[transition-state theory on PBEsol with r²SCAN+rVV10's prefactor] single Ni adatom at a type-A step edge (square microfacet) of Au(111) (remark: the same calculation in r2SCAN+rVV10 missed its lab check on barriers; only a scale, as the barrier is under 3 kT): on-terrace surface-diffusion hopping rate per path at 400 °C = 1.1e+11 s⁻¹
[transition-state theory on PBEsol with r²SCAN+rVV10's prefactor] single Ag adatom at a type-A step edge (square microfacet) of Os(0001) (remark: the same calculation in r2SCAN+rVV10 missed its lab check on barriers): on-terrace surface-diffusion hopping rate per path at 25 °C = 2e+10 s⁻¹, on-terrace surface-diffusion hopping rate per path at 100 °C = 4.5e+10 s⁻¹